Simulation summary

Calculations on Rh at the In position in ZnInGaO4 (indium gallium zinc oxide) [R3m, #160] (modeled as ordered, uncharged defects at 1E20/cm³) with PBEsol (partly with r2SCAN force constants) + T-matrix and Boltzmann transport (remark: the same calculation in r2SCAN missed its lab check; the real, disordered material conducts heat much less well) yield a defect contribution to the mean phonon scattering rate at 0.5 THz of 0.0059 ns⁻¹, a defect contribution to the mean phonon scattering rate at 1 THz of 0.089 ns⁻¹, a defect contribution to the mean phonon scattering rate at 1.5 THz of 0.49 ns⁻¹, a defect contribution to the mean phonon scattering rate at 2 THz of 1.6 ns⁻¹, a defect contribution to the mean phonon scattering rate at 3 THz of 19 ns⁻¹ and a defect contribution to the mean phonon scattering rate at 4 THz of 36 ns⁻¹.
With DD-r2SCAN, we obtain for the Ni interstitial in m-hafnium oxide (energetically preferred configuration in each charge state) (remark: not checked against measurements) an E(+/0) - E_VBM of 5.29 eV, a pressure coefficient of ε(+1/0) − EV of -7 meV/GPa and a pressure coefficient of EC − ε(+1/0) of 15 meV/GPa.
Calculations on the reaction Zr(CH3O)(MeCp)(CH3)* → Zr(CH3O)(CH3)* + (MeCp)* on Al-terminated D023-ZrAl3(110) with r2SCAN+rVV10//rev-vdW-DF2 (remark: this method puts whole depositions too far uphill) yield a reaction energy with each species adsorbed separately of 0.96 eV.
With LAK on r2SCAN geometries, we obtain for an O atom (bonded to 2 In and 2 Zn; 2.91 Å from the defect) at interstitial H (charge -1; as H on metal; nearest metals Zn at 1.7 Å, Zn at 1.7 Å, Zn at 2.1 Å, In at 3.4 Å and Zn at 3.5 Å) in a-In-Zn-O (cation ratio In:Zn = 1:1) (remark: such values missed their lab check; a learned potential made the glass; usually not the lowest form at this charge; includes a lasting rearrangement of the glass; the sign means little, as η is near 1) a NQCC C_Q for ¹⁷O of -2.30 MHz.
Calculations on an O atom (bonded to 2 In and 1 Ga; to 3 In and 1 Ga without the defect; 3.05 Å from the defect) at an O vacancy (charge +2; the missing O was bonded to 1 In and 2 Ga; nearest metals Ga at 2.1 Å, Ga at 2.2 Å, In at 2.8 Å, In at 3.4 Å and In at 3.5 Å) in amorphous 3:1:1 indium-gallium-zinc oxide with HSE06 on r2SCAN geometries (remark: such values missed their lab check; a learned potential made the glass) yield a NQCC C_Q for ¹⁷O of 4.08 MHz.
With r2SCAN+rVV10 + SOC, we obtain for Al replacing one Ge atom in isolated 1L puckered GeSe (remark: such values missed their lab check) an E(+/0) - E_VBM of 0.37 eV, a donor ionization energy (+/0) of 1.20 eV, a defect level ε(+1/0) with respect to the vacuum level of -4.60 eV, an acceptor ionization energy (0/-) of 1.08 eV, an E_CBM - E(0/-) of 0.49 eV and a defect level ε(0/-1) with respect to the vacuum level of -3.89 eV.
Calculations on a C–Zn defect pair (C_O–Zn_Ga) in β-gallium oxide (charge 0, spin 1/2, on the Ga site with 4 O at a mean 1.84 Å and the O site with 3 Ga at a mean 1.87 Å, about C1 symmetry, nucleus: Zn with 3 O at 1.88 to 1.95 Å and 1 C at 2.15 Å, part of the defect, 2.15 Å from the atom with the most spin) with HSE06 (remark: the isotropic part lacks core polarization) yield a ⁶⁷Zn A-tensor principal value closest to zero of 60.9 MHz, a ⁶⁷Zn principal hyperfine coupling constant (intermediate in magnitude) of 62.5 MHz and a principal component of A(⁶⁷Zn) with the largest absolute value of 96.3 MHz.
With r2SCAN ΔSCF, we obtain for a Mg–Si defect pair (Mg_Si–Si_C) in 4H-silicon carbide [P63mc, #186] (4H polytype, charge 0, on the Si site with 4 C at 1.88 to 1.89 Å and the C site with 4 Si at 1.89 Å, atom: C with 3 Si at 1.82 to 1.88 Å and 1 Mg at 2.02 Å, 2.0 Å from the defect) (remark: such values missed their lab check) a C 1s binding energy shift with respect to the corresponding site in the pristine bulk of -0.98 eV, a C 1s core-level shift with respect to the site-averaged pristine bulk value of -1.01 eV, an initial-state contribution to the C 1s core-level shift relative to the same site in the perfect crystal of -0.56 eV and a ΔEB(C 1s) due to final-state effects (vs. the same site in the pristine host) of -0.42 eV.
With harmonic transition-state theory on RPBE//rev-vdW-DF2, we obtain for the reaction HCl* → Cl* + H* on Ru/Si-terminated CsCl-type RuSi(110) precovered with 3.1 Cl per nm² (lateral cell area: 0.97 nm²) (remark: an adsorbed state may be short-lived; the reactant is unbound in this method, so this means little) a log10(kf/s⁻¹) at 200 °C of 12.4, a log10(kf/s⁻¹) at 300 °C of 12.3 and a log10(kf/s⁻¹) at 400 °C of 12.3.
With LC-ωPBE-D3(BJ)/SMD//B3LYP-D4 with no outer waters, we obtain for the aqueous conversion of [Au(SO4)(OH)(H2O)2] (square planar, singlet, ligand bound by 1 sulfuryl O) to [Au(SO4)(OH)(H2O)] (square planar, singlet, ligand bound by 2 sulfuryl O) (balanced by liquid water; ligand, in any protonation state: sulfate) (remark: not checked against measurements) a standard Gibbs free energy change at 25 °C of 8.8 kJ mol⁻¹.
With optB88-vdW//rev-vdW-DF2, we obtain for the step Ir(acac)(CO)2* → Ir(CH3C(O)CC(CH3)O)(CO)2* + H* on the (111) surface of iridium precovered with 15.5 Zn atoms per square nanometre (1.61 nm² cell, acac: acetylacetonate) (remark: the same calculation in rev-vdW-DF2 missed its lab check on clean surfaces' barriers; it binds differently on the clean surface) an ETS(covered) − ETS(clean), both relative to the gas phase of 3.69 eV.
With rev-vdW-DF2, we obtain for the band of the antisymmetric Si-C stretch of CH3 bonded to Si (mixed with the rock of CH3 bonded to Si; one mode per cell) at the reacting site after the step SiMe3(NMe2) → SiMe3* + NMe2* on clean p(2×2)-reconstructed Ge(100) surface with asymmetric dimers (A_cell = 1.3 nm²) (remark: the product may have lower forms) a d_avg of the bonds involved in the stretching mode of 1.884 Å.
With PBEsol on HSE06 geometries, we obtain for La on Zr's site next to Ta on Zr's site in monoclinic ZrO2 [P21/c] (charge +1, spin 1/2, about C1 symmetry, nucleus: Zr with 7 O at 2.03 to 2.27 Å, 2.27 Å from the atom with the most spin) (remark: not checked against measurements; a lower, rearranged state exists) a quadrupole interaction constant eQV_zz/h for zirconium-91 of -22.1 MHz.
With LAK on r2SCAN geometries, we obtain for a Zn atom (bonded to 4 O; 3.10 Å from the defect) at an O vacancy (charge +2; the missing O was bonded to 2 Ga and 1 Zn; nearest metals Ga at 2.3 Å, Ga at 2.5 Å, Ga at 2.6 Å, Zn at 3.1 Å and Ga at 3.4 Å) in a-Ga-Zn-O (cation ratio Ga:Zn = 2:1) (remark: such values missed their lab check; a learned potential made the glass) a C_Q (e²qQ/h) of ⁶⁷Zn of 21.0 MHz.
With CCSD(T)//ωB97X-D3(BJ), we obtain for the vapor-phase conversion of RuCl4 and CH3 into RuCl3 and CH3Cl by an abstraction mechanism (remark: the same calculation in ωB97M-V missed its lab check on activation energies; a ground state's spin is unsure; its basis overbinds saddles with such heavy atoms, so the barrier is probably too low) a transition-state enthalpy relative to the free reactants at 298 K for the quartet pathway of -51.9 kJ mol⁻¹.
With transition-state theory on r2SCAN+rVV10 with PBEsol's prefactor, we obtain for a single Co adatom on Ru(0001) with Bi in a quarter of its top layer (remark: not checked against measurements; the adatom is metastable, as it's lower once it enters or rearranges the surface; the slab's magnetism may be an artefact; the clean slab's structure differs between functionals; the added element's arrangement is assumed; the prefactor is assumed, and may be tenfold off) a kex per path, adatom ↔ surface atom (T = 25 °C) of 18 s⁻¹, a kex per path, adatom ↔ surface atom (T = 100 °C) of 3600 s⁻¹, a kex per path, adatom ↔ surface atom (T = 250 °C) of 1.5e+06 s⁻¹ and a kex per path, adatom ↔ surface atom (T = 400 °C) of 4.4e+07 s⁻¹.
Calculations on a bilayer of GaSe-type Ga2SSe (Se-Ga-Ga-S from the bottom) on GaSe-type Ga2SSe (S-Ga-Ga-Se from the bottom) in AbbA AccA stacking (stacking listed bottom to top, anions in uppercase) with rev-vdW-DF2 (remark: not checked against measurements; sensitive to the choice of valence shells) yield an energy relative to AbbA BaaB stacking of 61.20 meV per unit cell and a d_int (distance between the layers' facing atomic planes) of 3.843 Å.
With optB88-vdW//rev-vdW-DF2, we obtain for Al(CH3CH(CH2)CH3)3 adsorbed on Al-terminated θ-CuAl2(001) precovered with 1.6 hfac per nm² (1.83 nm² cell, hfac: hexafluoroacetylacetonate) (remark: the same calculation in rev-vdW-DF2 missed its lab check on clean surfaces; the surface itself rearranges; it may split as it lands; an adsorbed state may be short-lived; it binds differently on the clean surface) a change in E_ads with respect to the pristine surface (positive = less strongly bound) of 0.20 eV.
With rev-vdW-DF2//r2SCAN+rVV10, we obtain for the reaction O-H* + SiMe3(NHSiMe3) + MeNH2 → O-SiMe3* + SiMe3(NH2) + MeNH2 (first ligand exchange) on α-cristobalite SiO2(101) with a single-silanol surface concentration of 4.9 × 10¹⁴ cm⁻² (lateral cell size 1.63 nm²) (remark: not checked against measurements) an Eco-ads (both molecules, before reaction), negative if bound of -1.71 eV, a final-state energy with the by-product desorbed, referenced to the isolated reactants of -0.66 eV and an energy of reaction ΔEr at the most favourable site studied (reactants and products both separated) of -0.78 eV.
Calculations on ZrO2:Y,Cl (antipolar Pbca, Y = 6.25% of cations, Cl = 3.12% of anions) (stress-free, Zr30Y2O62Cl2 SQS supercell, one configuration) with r2SCAN (remark: not checked against measurements) yield a pseudocubic short-axis length of 5.099 Å, an intermediate-length cell edge in the pseudocubic setting of 5.142 Å and a largest of the three pseudocubic cell lengths of 5.312 Å.
With DD-PBE0 on HSE06 geometries, we obtain for an Al–N defect pair (Al_La–N_O) in hexagonal lanthanum oxide [P-3m1, #164] (charge +2, spin 1/2, on the O site with 4 La at a mean 2.39 Å, about C1 symmetry, nucleus: Al with 3 O at 1.78 Å and 1 N at 1.94 Å, part of the defect, 1.94 Å from the atom with the most spin) (remark: the isotropic part lacks core polarization) an isotropic ²⁷Al HFCC of -24.9 MHz and a b(²⁷Al) = (A∥ − A_iso)/2 of 1.46 MHz.
Calculations on a Mn–F defect pair (Mn_Ga–F_i) in hexagonal gallium nitride (charge +2, spin 1/2, about Cs symmetry, nucleus: Ga with 4 N at 1.93 to 2.00 Å, 3.21 Å from the atom with the most spin, mean of 2 alike) with HSE06 (remark: may be spin-contaminated) yield an e²qQ/h for ⁶⁹Ga of 19.6 MHz, a ηQ of 0.42, a site spin magnetisation (Voronoi-cell integration) of 0.005 electrons, a net s-electron spin within the atom's projector augmented-wave sphere of 0.002 electrons and a PAW-sphere p spin population of the atom of 0.003 electrons.
With RPBE//rev-vdW-DF2, we obtain for CH3N(CH3)CH2CHN(CH3)CH3(a) → CH3N(CH3)CHCH2(a) + N(CH3)2(a) at the Al-terminated NiAl(100) surface (remark: not checked against measurements) a reaction energy with each species adsorbed separately of -1.63 eV.
With LAK on r2SCAN geometries, we obtain for an In atom (bonded to 4 O; to 5 O without the defect; 2.25 Å from the defect) at an O vacancy (charge +2; the missing O was bonded to 4 In; nearest metals In at 2.0 Å, In at 2.3 Å, In at 2.3 Å, In at 2.4 Å and Ga at 3.8 Å) in amorphous 2:3:1 indium-gallium-zinc oxide (remark: such values missed their lab check, which had only other elements; a learned potential made the glass; includes a lasting rearrangement of the glass) a C_Q(¹¹⁵In) of -261 MHz.